DFT results

orthorhombic HfO2 (hafnium oxide) (space group #29) (polar orthorhombic, axes b < c < a, shear on the (001) plane along [010], other stress components relaxed) was studied in DFT (r2SCAN), where its lowest q = 0 optic-mode frequency at shear strain γ = 10.5% (negative for an unstable mode) equals 2.21 THz.